Calculated properties

When the (110) surface of Ba2As [Fm-3m] (8.2 Å film) is calculated with r2SCAN+SOC, the WF is 2.43 eV.